1. wurtzite GaN in #186, vacancy–Ge defect pair (Va(Ga)–Ge(Ga)), ground-state configuration along the migration path: PBEsol (remark: a rival form or path lies close; not checked against measurements) lowest principal value of the force dipole tensor at defect charge q = -2, Fermi level at the top of the valence band (positive when it dilates the crystal) -0.1 eV, middle eigenvalue of the elastic dipole tensor, charge state -2, EF at the valence band maximum (positive for lattice expansion) 0.2 eV, P_max(q = -2, EF = E_VBM), largest eigenvalue of the elastic dipole tensor (positive = expansion) 4.7 eV
2. wurtzite AlN in P63mc, vacancy of Al, in its lowest form at each charge: HSE06 (remark: not checked against measurements) lowest principal value of the force dipole tensor at defect charge q = -1, Fermi level at the top of the valence band (positive when it dilates the crystal) -2.7 eV, middle eigenvalue of the elastic dipole tensor, charge state -1, EF at the valence band maximum (positive for lattice expansion) 8.5 eV, P_max(q = -1, EF = E_VBM), largest eigenvalue of the elastic dipole tensor (positive = expansion) 11.9 eV
3. 4H-SiC, F–As defect pair (F(i)–As(Si)), lowest-energy structure taken separately for each charge: HSE06 (remark: not checked against measurements) lowest eigenvalue of the elastic dipole tensor in charge state 0 (positive for lattice expansion) 13.9 eV, intermediate eigenvalue of the elastic dipole tensor in charge state 0 (positive for lattice expansion) 15.2 eV, largest principal value of the elastic dipole tensor in charge state 0 (positive for lattice expansion) 15.8 eV
4. Rh in Fm-3m, W on Rh's site next to a vacancy of Rh, in the lowest form on its migration path: r2SCAN (remark: a rival form or path lies close; the same calculation in PBEsol missed its lab check) P_min, lowest principal value of the elastic dipole tensor Pij (P > 0 for expansion) -5.4 eV, second-largest principal component of the elastic dipole tensor (positive if the defect expands the lattice) -5.4 eV, largest principal value of the elastic dipole tensor (positive for lattice expansion) -5.3 eV
5. B1 MgO, B–B defect pair (B(Mg)–B(Mg)), lowest-energy structure taken separately for each charge: DD-r2SCAN (remark: not checked against measurements) lowest principal value of the force dipole tensor at defect charge q = +2, Fermi level at the top of the valence band (positive when it dilates the crystal) -0.4 eV, middle eigenvalue of the elastic dipole tensor, charge state +2, EF at the valence band maximum (positive for lattice expansion) 4.7 eV, P_max(q = +2, EF = E_VBM), largest eigenvalue of the elastic dipole tensor (positive = expansion) 14.7 eV
6. alpha-Al2O3, substitutional P impurity at the O site, lowest-energy structure taken separately for each charge: DD-r2SCAN (remark: not checked against measurements) lowest principal value of the force dipole tensor at defect charge q = +1, Fermi level at the top of the valence band (positive when it dilates the crystal) 13.8 eV, middle eigenvalue of the elastic dipole tensor, charge state +1, EF at the valence band maximum (positive for lattice expansion) 26.7 eV, P_max(q = +1, EF = E_VBM), largest eigenvalue of the elastic dipole tensor (positive = expansion) 41.9 eV
7. zinc-blende Si0.5Ge0.5, interstitial F atom, atomically ordered alloy, global-minimum geometry for each charge state q: HSE06 (remark: not checked against measurements) lowest principal value of the force dipole tensor at defect charge q = -1, Fermi level at the top of the valence band (positive when it dilates the crystal) 1.4 eV, middle eigenvalue of the elastic dipole tensor, charge state -1, EF at the valence band maximum (positive for lattice expansion) 4.1 eV, P_max(q = -1, EF = E_VBM), largest eigenvalue of the elastic dipole tensor (positive = expansion) 4.1 eV
8. monoclinic HfO2, Li–N defect pair (Li(i)–N(O)), lowest-energy structure taken separately for each charge: HSE06 (remark: the pair may not be bound; the supercell may bias an open shell's anisotropy; not checked against measurements) lowest principal value of the force dipole tensor at defect charge q = +3, Fermi level at the top of the valence band (positive when it dilates the crystal) 3.9 eV, middle eigenvalue of the elastic dipole tensor, charge state +3, EF at the valence band maximum (positive for lattice expansion) 10.3 eV, P_max(q = +3, EF = E_VBM), largest eigenvalue of the elastic dipole tensor (positive = expansion) 12.9 eV
9. tetragonal GeO2, substitutional Cu impurity at the Ge site, lowest-energy structure taken separately for each charge: DD-r2SCAN (remark: the supercell may bias an open shell's anisotropy; not checked against measurements) lowest principal value of the force dipole tensor at defect charge q = -1, Fermi level at the top of the valence band (positive when it dilates the crystal) 1.6 eV, middle eigenvalue of the elastic dipole tensor, charge state -1, EF at the valence band maximum (positive for lattice expansion) 4.5 eV, P_max(q = -1, EF = E_VBM), largest eigenvalue of the elastic dipole tensor (positive = expansion) 5.2 eV
10. alpha-quartz SiO2 in #154, vacancy–B defect pair (Va(O)–B(Si)), lowest-energy structure taken separately for each charge: HSE06 (remark: not checked against measurements) lowest principal value of the force dipole tensor at defect charge q = +1, Fermi level at the top of the valence band (positive when it dilates the crystal) -7.7 eV, middle eigenvalue of the elastic dipole tensor, charge state +1, EF at the valence band maximum (positive for lattice expansion) -3.3 eV, P_max(q = +1, EF = E_VBM), largest eigenvalue of the elastic dipole tensor (positive = expansion) 3.2 eV
11. bixbyite In2O3, H–Si defect pair (H(i)–Si(In)), lowest-energy structure taken separately for each charge: r2SCAN (remark: not checked against measurements) lowest principal value of the force dipole tensor at defect charge q = +2, Fermi level at the top of the valence band (positive when it dilates the crystal) -7.7 eV, middle eigenvalue of the elastic dipole tensor, charge state +2, EF at the valence band maximum (positive for lattice expansion) -5.6 eV, P_max(q = +2, EF = E_VBM), largest eigenvalue of the elastic dipole tensor (positive = expansion) -0.6 eV
12. zinc-blende BAs, substitutional Co impurity at the B site, lowest-energy structure taken separately for each charge: DD-r2SCAN (remark: not checked against measurements) lowest eigenvalue of the elastic dipole tensor in charge state 0 (positive for lattice expansion) 4.2 eV, intermediate eigenvalue of the elastic dipole tensor in charge state 0 (positive for lattice expansion) 13.1 eV, largest principal value of the elastic dipole tensor in charge state 0 (positive for lattice expansion) 13.1 eV